Computed values

When lithium tin arsenide (LiSn2As2) [No. 166] is calculated with linear response in r2SCAN, the electron-phonon coupling λ in r2SCAN is 0.80.
When rhodium hydride (Rh3H8) [No. 221] is calculated with linear response in r2SCAN, the electron-phonon coupling λ in r2SCAN is 0.82.
We ran linear response in r2SCAN on the Ba-Cd compound BaCd2 [No. 74] and found that its electron-phonon coupling λ in r2SCAN is 0.53.
We ran linear response in r2SCAN on Th2Bi [I4/mmm] and found that its electron-phonon coupling λ in r2SCAN is 0.37.
We ran linear response in r2SCAN on TiRuRhIn [R-3m] and found that its electron-phonon coupling λ in r2SCAN is 0.05.
We ran linear response in r2SCAN on the Zr-Ni-Tl-Pb compound Zr4Ni4TlPb3 [No. 215] and found that its electron-phonon coupling λ in r2SCAN is 0.27.
When the Pt-Cd-Pb compound PtCdPb [No. 216] is calculated with linear response in r2SCAN, the electron-phonon coupling λ in r2SCAN is 0.36.
We ran linear response in r2SCAN on ReBe4Si [F-43m] and found that its electron-phonon coupling λ in r2SCAN is 0.71.